Computed values

Calculations on Ni2FeTe4 [C2/m, #12] (external pressure of 5 GPa) with r2SCAN (remark: without LO-TO splitting) yield an ω_max(Γ) of 230 cm^-1.

Calculations on GaInZnSe4 [I-4, #82] with PBEsol (remark: without LO-TO splitting) yield an ω_max(Γ) of 257 cm^-1.

With PBEsol, we obtain for FrNS3 [R3m] (remark: without LO-TO splitting) an ω_max(Γ) of 807 cm^-1.

Calculations on Cu2SiS3 [Cmc2_1, #36] with HSE06 (remark: without LO-TO splitting) yield an ω_max(Γ) of 573 cm^-1.

With HSE06, we obtain for B33 AlZr (remark: without LO-TO splitting) an ω_max(Γ) of 391 cm^-1.

Calculations on SnInSb [P3m1, #156] (+0.75% uniaxial strain parallel to [0001]) with SevenNet-0 (machine-learned potential) (remark: without LO-TO splitting) yield an ω_max(Γ) of 103 cm^-1.

With SevenNet-0 (machine-learned potential), we obtain for ZnAu2LaSi2 [P-3m1, #164] (remark: without LO-TO splitting) an ω_max(Γ) of 264 cm^-1.

With PET-OMat-S (machine-learned potential), we obtain for Co2YMg2 [I4/mmm, #139] (remark: without LO-TO splitting) an ω_max(Γ) of 333 cm^-1.